Q: What does HISS give for Sr2Au3Zn4Sn [P-4m2]?
A: The N(E) within ~0.4 eV of E_F is 0.361 states/eV per atom.

Q: What does r²SCAN+D3(BJ) give for an iodine substitutional on tellurium (ITe) (3-fold site) in In3Te4 [R-3m] (on 1 of 16 sublattice sites)?
A: The N(E) within ~0.4 eV of E_F is 0.228 states/eV per atom.

Task: estimate the SG4 result for a lithium substitutional on palladium (LiPd) in LaPt4Pd [P-6m2] (on 1 of 6 sublattice sites).
Answer: N(E) within ~0.4 eV of E_F 0.663 states/eV per atom

Task: estimate the BLYP result for a tin substitutional on bismuth (SnBi) (9-fold site) in Sr2Bi3 [C2/m] (on 1 of 15 sublattice sites).
Answer: N(E) within ~0.4 eV of E_F 0.411 states/eV per atom

Task: estimate the HISS result for a neutral P-on-Cu antisite in YCu4P2 [P42/mnm] (28-atom cell).
Answer: N(E) within ~0.4 eV of E_F 0.159 states/eV per atom

Q: What does MVS give for a cobalt substitutional on nickel (CoNi) in NiSeS [P213] (on 1 of 8 sublattice sites) (remark: doubtful: the average over energy may be far from the value at the Fermi level itself, and can even change the other way)?
A: The N(E) within ~0.4 eV of E_F is 0.723 states/eV per atom.

Task: estimate the optB88-vdW result for a chromium substitutional on nickel (Cr_Ni) in VNi3Se4 [P-43m] (on 1 of 12 sublattice sites).
Answer: N(E) within ~0.4 eV of E_F 0.799 states/eV per atom, spin polarisation in the vicinity of the Fermi level -4.83 %, net spin magnetization integrated over the cell 0.600 μB and largest on-site spin moment 1.861 μB

Q: What does HSE06 give for Ba5Ga5Sn [P-6m2] (remark: doubtful)?
A: The N(E) within ~0.4 eV of E_F is 0.267 states/eV per atom.

Q: What does LDA give for AuAs2OF11 [P1] (dopants close together)?
A: The N(E) within ~0.4 eV of E_F is 0.089 states/eV per atom.

Q: What does r²SCAN+rVV10 give for MoVSeTe3 [C2/m]?
A: The N(E) within ~0.4 eV of E_F is 0.570 states/eV per atom.

Task: estimate the r²SCAN+rVV10 result for Sn substituting for Ga in Ta4ZnGaC2 [P-6m2] (1 in 4).
Answer: N(E) within ~0.4 eV of E_F 0.367 states/eV per atom

Q: What does HSE06 give for Re substituting for Fe in Fe3Ge [Pm-3m] (16.7% Re)?
A: The N(E) within ~0.4 eV of E_F is 0.275 states/eV per atom, the spin polarisation in the vicinity of the Fermi level is -19.20 %, the net spin magnetization integrated over the cell is 14.91 μB and the largest on-site spin moment is 3.103 μB.